- Ta5Mo4Co, (110) film, about 9 Å thick, with Ni for the outermost Co: BEEF-vdW electronic density of states near the Fermi level (within about 0.2 eV) 0.812 states/eV per atom
- K2CdSnS4 (100) surface [C2], 14.2 Å slab: r2SCAN+D3(BJ) IP 6.04 eV